Computed values

Task: estimate the PET-OMat-S (machine-learned potential) result for tetragonal ScRuZn₅ intermetallic in No. 123.
Answer: lowest zone-centre optic mode frequency (negative when imaginary) 50.67 cm^-1

Q: What does BEEF-vdW give for Ru4CoNi3 in Imm2 (at 5 GPa)?
A: The theoretical VBM–CBM gap is 0.00 eV.